First-principles data

Crystal & Space group & Case & Theory & Remark & Result \\
\hline
rearranged a-Si$_{3}$N$_{4}$ slab with NH$_{2}$ and NH species & - & recoil ejection of Si(NH2) from the surface, 15.18 eV center-of-mass recoil of Si(NH$_{2}$) along the outward normal, with its Si atom 2.25 Å below the highest atom and 3 Si-N bonds to the substrate, cell area 1.16 nm², T = 0 K, one trajectory & r2SCAN molecular dynamics & a learned potential made the glass & force on the Si(NH$_{2}$) group directed back towards the surface at 6.63 fs 8.65 eV/Å; force on the Si(NH$_{2}$) group directed back towards the surface at 14.79 fs 9.73 eV/Å; force on the Si(NH$_{2}$) group directed back towards the surface at 24.56 fs 7.07 eV/Å; force on the Si(NH$_{2}$) group directed back towards the surface at 43.01 fs 0.87 eV/Å; force on the Si(NH$_{2}$) group directed back towards the surface at 70.24 fs -0.82 eV/Å; force on the Si(NH$_{2}$) group directed back towards the surface at 97.23 fs 2.50 eV/Å \\
orthorhombic lutetium ruthenium germanide (LuRuGe) & Pnma, orthorhombic & r2SCAN-optimized geometry with lattice parameters b < a < c & r2SCAN with spin–orbit coupling & - & ballistic conductance per unit area across the (111) plane 0.553 ×10¹⁵ S/m² \\
single W atom on freestanding 1T-TiS$_{2}$ monolayer with two S vacancies at nearest sites on opposite faces & - & at the site with the largest binding energy & r2SCAN+rVV10 & a lower state that displaces an atom of the sheet isn't counted & distance from the sheet's mid-plane 0.62 Å; Bader charge on the W atom 1.16 e; W magnetic moment (Hirshfeld) 0.23 Bohr magnetons; total spin moment M$_{tot}$ 4 Bohr magnetons; d$_{min}$(W–S) 2.35 Å; d$_{min}$(W–Ti) 2.60 Å \\
bare, unpassivated ($\bar{1}$11) surface of the monoclinic polymorph of ZrO$_{2}$ & - & Cl atom (in Cl3Hf; bonded to Hf, and to Zr of the surface; Cl-Hf 2.52 Å, Cl-surface Zr 2.73 Å) of the adsorbed product of the step HfCl4 → HfCl3* + Cl*, θ = 0.75 nm⁻² & HSE06 ΔSCF on r2SCAN+rVV10 geometries & its lab check passed, but had no case like this; the product may have lower forms & Cl 2p3/2 core-electron binding energy (CEBE) from the adsorbate-free substrate's vacuum level on a scale anchored to one measured line 203.81 eV \\
surface reaction CH$_{3}$C(C)CHC(CH$_{2}$)CH$_{2}$_ads → CH$_{3}$C(C)CC(CH$_{2}$)CH$_{2}$_ads + H_ads on single-crystal Ru(10$\bar{1}$5) & - & - & harmonic transition-state theory on r2SCAN+rVV10//rev-vdW-DF2 & the same calculation in rev-vdW-DF2 missed its lab check on barriers & log10(k$_{1}$/s⁻¹), forward step, T = 200 °C 7.1; log10(k$_{1}$/s⁻¹), forward step, T = 300 °C 8.3; log10(k$_{1}$/s⁻¹), forward step, T = 400 °C 9.1; 300 °C reverse rate constant per site at unit coverages, log10(k/s⁻¹) 6.9 \\
bare Ir(111) substrate & - & ordered monolayer of the phosphonic acid C8H19O3P (R-PO(OH)2 → RPO3H* + ½ H2, R = octyl), molecular coverage 5.24 nm⁻², 1 per periodic cell & optB88-vdW on rev-vdW-DF2 geometries & this kind of calculation missed its lab check; such changes were mostly too negative; noisy by about 0.05 eV & ΔΦ -2.70 eV \\
orthorhombic intermetallic CuBi & Pmma, orthorhombic & r2SCAN-optimized geometry with lattice parameters b < a < c & LAK & without dispersion, so weakly bound layers or chains may lie too far apart & ballistic conductance per unit area across the (001) plane 0.120 ×10¹⁵ S/m²; ballistic conductance per unit area across the (100) plane 0.517 ×10¹⁵ S/m²; ballistic conductance per unit area across the (010) plane 0.425 ×10¹⁵ S/m²; ballistic conductance per unit area across the (110) plane 0.458 ×10¹⁵ S/m²; ballistic conductance per unit area across the (101) plane 0.449 ×10¹⁵ S/m²; ballistic conductance per unit area across the (011) plane 0.388 ×10¹⁵ S/m² \\
the transition state for diffusion of O into the Si-terminated CoSi2(111) surface & - & the most weakly bound atom of an adsorbed layer of 10.1 O atoms/nm² (5 per cell), with the others left on the surface, between its most stable site up to 2.58 Å deep and that 2.58 to 5.16 Å deep & rev-vdW-DF2 & the layer reconstructs the surface, and other reconstructions may be lower; the saddle leads to a state with a displaced host atom & height of O relative to the top atomic plane of the clean surface -3.35 Å; shortest O–Si distance 1.69 Å; shortest O–Co distance 1.90 Å; shortest distance from this oxygen atom to another oxygen atom of the layer 5.12 Å; O Bader charge -1.55 e \\
Ni5Al3 & Cmmm & Al vacancy, the 4j Al site, with the a axis shorter than b & RPBE + defect scattering theory & not checked against measurements & direction-averaged residual resistivity per atomic percent in the dilute limit 12.1 μΩ cm per at.% \\
rutile TiO2 with 2 Al for Ti and 1 O vacancy in 8 formula units & - & lowest arrangement found, (101) film strained 50% of the way to the lattice of SnO2, space group P1, the ideal rutile cell's axes, single domain at 0 K and fixed strain & DFT-LDA & the same calculation in r2SCAN+rVV10 missed its lab check; the cell is polar, so this may be a frozen ferroelectric's response; undoped rutile TiO2 comes out much too soft & minimum eigenvalue of the total (electronic + ionic) dielectric tensor 24.6; middle principal value of the diagonalised static permittivity tensor 31.7; maximum principal static relative permittivity 90.1 \\
interstitial C atom close to the interface between SiO$_{2}$ and 4H-SiC(1$\bar{1}$00) & - & 0.9 Å into the 4H-SiC from interface 1, bonded to 3 C at charge +2, bonded to 3 C + 1 Si at charge -4 & hybrid DFT (HSE06) & one site in one model; includes a wider rearrangement of the stack; the defect moves or rebonds away from this site; this method missed its lab check & E$_{t}$ − E$_{v}$ (+1/0), a-SiO$_{2}$ 3.73 eV; (+1/0) charge transition level below the CBM of amorphous SiO$_{2}$ 3.74 eV \\
tetragonal germania & - & copper substitutional on germanium, charge -1, spin 1, about D2h symmetry, nucleus: Cu with 6 O at 1.94 to 1.96 Å, part of the defect and with the most spin & DD-PBE0 on HSE06 geometries & transition-metal guests' couplings missed their lab check; much of the isotropic part may be the PAW potential's error; the orbital term is left out, and may be large & A$_{iso}$(⁶³Cu) -274 MHz \\
tetragonal (P42/nmc) Hf0.5Zr0.5O2 & - & clamped to the polar phase's (011) plane at 0% biaxial strain, in its own lowest orientation, one quasi-random Hf16Zr16O64 cell & DFT (PBEsol) & the same calculation in r2SCAN+rVV10 missed its lab check; functionals disagree widely & mean static dielectric constant at fixed strain 74.9; static permittivity normal to the film at fixed strain, with its fourfold axis in the film's plane 108.9; smallest principal static relative permittivity, strain-clamped 18.5; intermediate principal clamped static permittivity ε^S 97.2; highest principal static k value at fixed strain 108.9 \\
Ti(NMe2)4 adsorbed on Si(100)-(2×1), with one F on each dimer atom & - & coverage 0.85 × 10¹⁴ cm⁻², molecular state & r2SCAN+rVV10 & partly dissociated, with a bond stretched by over 18%; at best metastable, as a reacted form is lower in r2SCAN+rVV10 & q$_{ads}$ (Bader, net) 0.13 e; vacuum-level change caused by the adsorbate -1.70 eV \\
the gas-phase dissociative electron attachment e⁻ + RuCp(SiH3)(CO) → RuCp(CO) + SiH3⁻ & - & - & r2SCAN-D4//ωB97X-D3(BJ) & not checked against measurements & 0 K thermochemical limit for the reaction 2.12 eV \\
Cd-doped wurtzite ZnO with Cd on 4.17% of cation sites & - & no applied stress, one SQS realization with cell contents Zn$_{46}$Cd$_{2}$O$_{48}$ & r2SCAN+rVV10 & not checked against measurements & c-axis longitudinal acoustic velocity with piezoelectric stiffening 6.38 km s⁻¹ \\
amorphous SiO2 with 1.4 free OH per nm² & - & etch step (*O)3Si(OH) + HF(g) + H2O(g) → (*O)3SiF + H2O(g) + H2O(g) (HF replacing OH, with H2O as the proton's relay), at the Si that starts bonded to O at 1.62, O at 1.64, O at 1.64 and O at 1.66 Å, whose 1.62 Å bond breaks, 1.45 nm² cell & transition-state theory on r2SCAN+rVV10 & this method missed its lab check on barriers; a lower adsorbed state, with the proton already passed, may exist; one patch of a glass that a learned potential made; one site of one small amorphous model; other bonds change too; the products lie above the transition state; the surface is metastable, as it has a lower form & log10 of the elementary-step rate constant in s⁻¹ from the adsorbed state at T = 25 °C 0.7; log10 of the elementary-step rate constant in s⁻¹ from the adsorbed state at T = 250 °C 5.4; log10 of the elementary-step rate constant in s⁻¹ from the adsorbed state at T = 600 °C 7.9 \\
amorphous mixed oxide of indium, gallium and zinc in the atomic proportions 5:1:3 & - & O atom (bonded to 3 In and 1 Zn; 3.32 Å from the defect) at interstitial H (charge +1; as a hydroxyl; nearest metals Zn at 2.2 Å, Ga at 2.5 Å, In at 2.7 Å, In at 2.7 Å and In at 2.7 Å) & HSE06 on r2SCAN geometries & such values missed their lab check; a learned potential made the glass; the structure isn't a minimum in HSE06 & C_Q (e²qQ/h) of ¹⁷O 1.98 MHz \\
diamond (carbon) & - & substitutional sulfur, with 1 × 10²⁰ cm⁻³ of charge-neutral defects & HSE06 (partly with r2SCAN force constants) + T-matrix and Boltzmann transport & the same calculation in r2SCAN missed its lab check; from a small supercell, whose images affect the defect strongly; the force constants are rough & average phonon-defect scattering rate at 4 THz due to force-constant changes only 1.9 ns⁻¹; average phonon-defect scattering rate at 6 THz due to force-constant changes only 13 ns⁻¹; average phonon-defect scattering rate at 8 THz due to force-constant changes only 77 ns⁻¹; average phonon-defect scattering rate at 12 THz due to force-constant changes only 340 ns⁻¹; average phonon-defect scattering rate at 16 THz due to force-constant changes only 160 ns⁻¹; average phonon-defect scattering rate at 24 THz due to force-constant changes only 110 ns⁻¹ \\
gaseous Ir(CO)(CNMe) & - & name: carbonyl(methyl isocyanide)iridium & ωB97M-V without VV10//ωB97X-D3(BJ) & - & permanent electric dipole moment 6.72 D \\
gaseous OsF3 & - & name: osmium trifluoride & binary-encounter-Bethe (BEB) theory on Hartree-Fock orbitals with an ωB97M-V threshold & not checked against measurements; Hartree-Fock's electronic state may differ from DFT's & total electron ionization (EI) cross-section maximum 7.07 Å²; electron energy at which the ionization cross section peaks 111 eV \\
clean MgO(100) surface & - & etch step SOCl2(g) → Cl (on 1 Mg) + SOCl (on 2 Mg and 1 O) (SOCl2 breaking its S-Cl bond), lateral cell size: 1.41 nm² & r2SCAN+rVV10 & not checked against measurements; a lower path may exist & activation barrier relative to the adsorbed reactants 0.72 eV; energy of the transition state with respect to the infinitely separated reactants -0.07 eV; activation energy of the reverse reaction 1.39 eV; overall activation barrier ΔE‡ (largest uphill difference between any state and a subsequent one) 0.72 eV \\
amorphous HfO$_{2}$ with 6.7 OH groups/nm² & - & Hf atom (bonded to 4 N, and to O of the surface) of intact adsorbed Hf(NMe2)4, θ = 0.84 nm⁻² & r2SCAN ΔSCF on r2SCAN+rVV10 geometries & its lab check passed, but had no case like this; one small patch, and a learned potential made the glass; its calibration, in a metal, may not carry over; at best metastable, as a reacted form is lower; a bond of the surface opens; less sure for a transition metal in a compound & Hf 4f7/2 core-electron binding energy (CEBE) from the adsorbate-free substrate's vacuum level on a scale anchored to one measured line 20.08 eV \\
transition state for the gas-phase ligand-exchange reaction TaCl$_{5}$ + Si$_{2}$H$_{6}$ → TaHCl$_{4}$ + SiH$_{3}$SiH$_{2}$Cl & - & on the S = 0 spin surface & ωB97X-D3(BJ) & - & forming Si–Cl bond length 2.30 Å; Mayer bond order of the developing silicon–chlorine bond 0.67 \\
gaseous NI3 & - & name: nitrogen triiodide & PBE0-D3(BJ)//ωB97X-D3(BJ) & not checked against measurements & adiabatic ionization energy 8.11 eV; vertical electron affinity (VEA) 2.24 eV; electron affinity (adiabatic) 2.78 eV; E(neutral) − E(anion) at the anion's equilibrium geometry 2.81 eV \\
gas-phase dissociative ionization e⁻ + RuCp(allyl)(CO) → RuCp(allyl) + CO⁺ + 2 e⁻ & - & - & PBE0-D3(BJ)//ωB97X-D3(BJ) & not checked against measurements & 0 K thermochemical limit for the reaction 16.22 eV \\
B-tantala & - & cadmium substitutional on tantalum, dopant-favourable growth limit, (Δμ_Cd, Δμ_Ta) = (-2.02, -8.07) eV with respect to the elements & r2SCAN with HSE06 band edges & not checked against measurements & midgap formation energy 2.73 eV \\
the reaction Cu(acac)* → Cu* + acac* on Al-terminated θ-CuAl2(001) & - & acac: acetylacetonate & harmonic transition-state theory on optB88-vdW//rev-vdW-DF2 & the same calculation in rev-vdW-DF2 missed its lab check on barriers; the surface itself rearranges; the saddle has no imaginary mode on a rigid slab & log10(k$_{1}$/s⁻¹), forward step, T = 200 °C 9.5; log10(k$_{1}$/s⁻¹), forward step, T = 300 °C 10.1; log10(k$_{1}$/s⁻¹), forward step, T = 400 °C 10.5; 300 °C reverse rate constant per site at unit coverages, log10(k/s⁻¹) 8.2 \\
asymmetric 43.1° grain boundary (3 -15 5)/(13 -9 3) (Σ37) in bcc Mo & - & - & DFT (r2SCAN) & not checked against measurements & grain boundary energy per unit area 2.34 J m-2 \\
the reaction Rh(cyclo[CH2CH2CHCHCH2CHCHCH])* → Rh* + cyclo[CH2CH2CHCHCH2CHCHCH]* on Rh(211) & - & - & rev-vdW-DF2 & the barrier may be too low, as DFT didn't follow the whole path; DFT didn't follow the whole path & d(Rh–C) at the transition state for the bond being cleaved 2.87 Å; ν‡ (magnitude of the imaginary frequency, fixed slab) 46 cm⁻¹; net adsorbate charge at the transition state from Bader analysis -0.10 e; ΔZPE‡ (forward) 0.00 eV \\
ThCr2Si2-type Co$_{2}$ScSi$_{2}$ & - & at the r2SCAN equilibrium geometry & r2SCAN + Boltzmann transport with a constant mean free path & this method missed its lab check; a component's sign depends on the scattering that is assumed & normal Hall coefficient at 295 K (low field along a, negative for n-type conduction) 3.68 ×10⁻¹⁰ m³/C; weak-field ordinary Hall constant at 295 K for a c-axis field (positive if hole-like) -0.238 ×10⁻¹⁰ m³/C; orientation-averaged normal Hall coefficient at 295 K (low field, negative for n-type conduction) 2.37 ×10⁻¹⁰ m³/C \\
amorphous InGaZnO$_{4}$ (a-InGaZnO$_{4}$) & - & O atom (neighbours Ga at 1.83 Å (which has 4 O), Zn at 1.90 Å (4 O), In at 2.17 Å (5 O)), pristine structure from quench run 4, 1 eV line broadening, absolute energy scale set by the measured peak of ZnO & r2SCAN with a full core hole & such values missed their lab check; a learned potential made the glass & O K-edge XANES onset energy at σ = 0.25 Mb 532.06 eV; spectral centroid E$_{c}$ of the oxygen K-edge absorption in the range 528 to 548 eV 538.19 eV; E$_{peak}$ (O K-edge XAS, peak 1 of 3) 535.0 eV; position of the 2nd of 3 oxygen K-edge absorption peaks 537.3 eV; photon energy at the 3rd of 3 O K-edge absorption maxima 545.4 eV \\